Calculated properties

[SevenNet-l3i5 (machine-learned potential)] Co3NiPt4 in P1: elastic Debye temperature = 283.7 K